Crystal & Symmetry & System & Method & Remark & ω$_{max}$(Γ) [cm-1] \\
\hline
Bi3S3O2 & I4/mmm & +2.4% biaxial strain in the (001) plane, other dimensions held & PET-OMat-S+D3(BJ) (machine-learned potential) & without LO-TO splitting & 504 \\